Simulation summary

Calculations on TiPt2Zn2 [C2/m] with PBEsol+DMFT yield a maximum PM-phase persistent d-shell moment of 0.217 μB, a maximum equal-time d-shell moment of 1.623 μB and a quasiparticle mass enhancement factor m*/m_b of 1.150.